DFT results

[GGA-PBE] L12 Ni₃Si: average Fermi velocity = 1.633 10⁵ m/s
[GGA-PBEsol] Si₅C₃ (space group Cm): closest atom–atom distance = 1.577 Å